1. non-crystalline Ga-Zn oxide of metal composition Ga:Zn = 5:1, O atom (neighbours Ga at 1.82 Å (which has 5 O), Ga at 1.83 Å (5 O), Zn at 1.97 Å (4 O); 2.44 Å from the defect) at an O vacancy holding two H (charge 0; as two H on metals; the missing O was bonded to 2 Ga and 2 Zn; nearest metals Zn at 1.8 Å, Ga at 2.0 Å, Ga at 2.1 Å, Zn at 2.3 Å and Ga at 3.3 Å): LAK on r2SCAN geometries (remark: such values missed their lab check; a learned potential made the glass) ¹⁷O QCC (C_Q) 4.87 MHz, asymmetry parameter η of the electric field gradient tensor 0.42